With Stillinger-Weber (force field), we obtain for CdZn<sub>4</sub>SeTe<sub>4</sub> (space group Cm) a cell volume per atom of 28 A^3/atom.
Calculations on Si<sub>3</sub>C<sub>2</sub>Ge (space group C222) (pressure: 3 GPa) with r2SCAN yield a calculated band gap of 0.0 eV.
With PET-OMat-S (machine-learned potential), we obtain for Mn4SiC2As (space group P-6m2) (remark: not the ground state; without LO-TO splitting) a highest-frequency Γ mode without LO–TO splitting of 576 cm-1.
Calculations on LaZn<sub>4</sub>Ga<sub>2</sub> (space group Cmmm) (pressure: 5 GPa) with r2SCAN yield a cell volume per atom of 17 A^3/atom.